First-principles data

Compound	Case	Theory	Remark	Mean optical permittivity
tetragonal (P42/nmc) ZrO2 with Ga on 12.5% of the cation sites and compensating vacancies on 3.12% of the O sites	clamped to the polar phase's (111) plane at -2% biaxial strain, in its own lowest orientation, one quasi-random Zr28Ga4O62 cell	r2SCAN+rVV10	not checked against measurements; the tetragonal cell is distorted, and is tetragonal only on average	4.93
polar orthorhombic HfO2 (space group 29) with cation-site Sb at 18.8% and compensating O vacancies on 4.69% of the O sublattice	stress-free, Hf26Sb6O61 SQS supercell, one configuration	HSE06	not checked against measurements	4.65
Al-doped tetragonal (P42/nmc) Hf0.5Zr0.5O2 with Al on 12.5% of cation sites and compensating vacancies on 3.12% of O sites	coherent with the (001) plane of the polar phase at 0% biaxial strain, in its own most stable orientation, one SQS supercell (Hf14Zr14Al4O62)	r2SCAN+rVV10	not checked against measurements; the tetragonal cell is distorted, and is tetragonal only on average	4.68
polar orthorhombic (Pca21) HfO2 with Lu on 6.25% of the cation sites and Ta on 6.25% of the cation sites	stress-free, Hf28Lu2Ta2O64 SQS supercell, one configuration	PBEsol	not checked against measurements	5.18
tetragonal (P42/nmc) Hf0.5Zr0.5O2 with Ba on 3.12% of the cation sites and compensating vacancies on 1.56% of the O sites	stress-free, one quasi-random Zr16Hf15BaO63 cell	HSE06	not checked against measurements; the tetragonal cell is distorted, and is tetragonal only on average	4.56
polar orthorhombic ZrO2 (space group 29) with cation-site Er at 12.5% and compensating O vacancies on 3.12% of the O sublattice	stress-free, Zr28Er4O62 SQS supercell, one configuration	PBEsol	not checked against measurements; a more distorted form of the stress-free polar phase is lower	5.30
Hf0.5Zr0.5O2 with the monoclinic P21/c structure, Sm acceptors on 18.8% of the cation sublattice, O-site vacancies (4.69%) providing charge compensation	stress-free, Hf13Zr13Sm6O61 SQS supercell, one configuration	r2SCAN+rVV10	not checked against measurements	4.57
monoclinic (P21/c) ZrO2 with La on 3.12% of the cation sites and F on 1.56% of the anion sites	stress-free, one quasi-random Zr31LaO63F cell	LDA	not checked against measurements	5.25
P21/c monoclinic phase of ZrO2 with Sc dopants on 3.12% of cation sites and Nb co-dopants on 3.12%	stress-free, Zr30ScNbO64 SQS supercell, one configuration	r2SCAN+rVV10	not checked against measurements	4.93
P21/c monoclinic Hf0.5Zr0.5O2 with 12.5% Gd and 6.25% Ti cation-site substitution and 3.12% compensating O-site vacancies	stress-free, Hf13Zr13Gd4Ti2O62 SQS supercell, one configuration	PBEsol	not checked against measurements	5.08
monoclinic (P21/c) HfO2 with Dy on 18.8% of the cation sites and compensating vacancies on 4.69% of the O sites	stress-free, one quasi-random Hf26Dy6O61 cell	HSE06	not checked against measurements	4.12
Pca21-phase HfO2 doped with 12.5% Y and 6.25% Ti (cation-site basis) and containing 3.12% compensating O vacancies (O-site basis)	stress-free, Hf26Y4Ti2O62 SQS supercell, one configuration	r2SCAN+rVV10	not checked against measurements; the polar phase is strongly distorted	4.70
tetragonal (P42/nmc) Hf0.5Zr0.5O2 with N on 9.38% of the anion sites and compensating vacancies on 4.69% of the O sites	stress-free, one quasi-random Hf16Zr16O55N6 cell	LDA	not checked against measurements	5.72
monoclinic (P21/c) HfO2 with In on 6.25% of the cation sites and Nb on 6.25% of the cation sites	stress-free, one quasi-random Hf28In2Nb2O64 cell	LDA	not checked against measurements	5.11
polar orthorhombic (Pca21) ZrO2 with Sc on 12.5% of the cation sites and Ta on 12.5% of the cation sites	stress-free, one quasi-random Zr24Sc4Ta4O64 cell	r2SCAN	not checked against measurements	5.08
polar orthorhombic (Pca21) Hf0.5Zr0.5O2 with Lu on 3.12% of the cation sites and Ta on 3.12% of the cation sites	stress-free, one quasi-random Hf15Zr15LuTaO64 cell	r2SCAN+rVV10	not checked against measurements	4.91
P21/c monoclinic phase of HfO2 with Y dopants on 6.25% of cation sites and Ta co-dopants on 6.25%	stress-free, Hf28Y2Ta2O64 SQS supercell, one configuration	PBEsol	not checked against measurements	4.98
Ba-doped tetragonal (P42/nmc) Hf0.5Zr0.5O2 with Ba on 3.12% of cation sites and compensating vacancies on 1.56% of O sites	coherent with the (111) plane of the polar phase at +1% biaxial strain, in its own most stable orientation, one SQS supercell (Zr16Hf15BaO63)	r2SCAN+rVV10	not checked against measurements; the tetragonal cell is distorted, and is tetragonal only on average	4.91
Hf0.5Zr0.5O2 with the monoclinic P21/c structure, Cr acceptors on 18.8% of the cation sublattice, O-site vacancies (4.69%) providing charge compensation	stress-free, Hf13Zr13Cr6O61 SQS supercell, one configuration	r2SCAN+rVV10	not checked against measurements; the atoms moved further after the cell was relaxed, which leaves some stress	4.86
tetragonal polymorph of HfO2 (P42/nmc)	polar-phase (001) in-plane lattice, ε∥ = +1%, this phase in its lowest-energy epitaxial orientation	LDA	not checked against measurements	5.17
tetragonal (P42/nmc) ZrO2 doped with La on 6.25% of the cation sites, with compensating vacancies on 1.56% and uncompensated vacancies on 3.12% of the O sites	stress-free, Zr30La2O61 SQS supercell, one configuration	LDA	not checked against measurements	6.26
tetragonal ZrO2 in P42/nmc with Y at 12.5% and Ti at 6.25% of the cation sites and O vacancies at 3.12% of the O sites for charge neutrality	stress-free, Zr26Y4Ti2O62 SQS supercell, one configuration	r2SCAN	not checked against measurements; the tetragonal cell is distorted, and is tetragonal only on average; the cell is held, and may deform if free	4.99
tetragonal (P42/nmc) ZrO2 with Ti on 12.5% of the cation sites	clamped to the polar phase's (001) plane at 0% biaxial strain, in its own lowest orientation, one quasi-random Zr28Ti4O64 cell	r2SCAN	not checked against measurements; the tetragonal cell is distorted, and is tetragonal only on average	5.14
tetragonal (P42/nmc) ZrO2 with Sb on 6.25% of the cation sites and compensating vacancies on 1.56% of the O sites	stress-free, one quasi-random Zr30Sb2O63 cell	LDA	not checked against measurements	5.75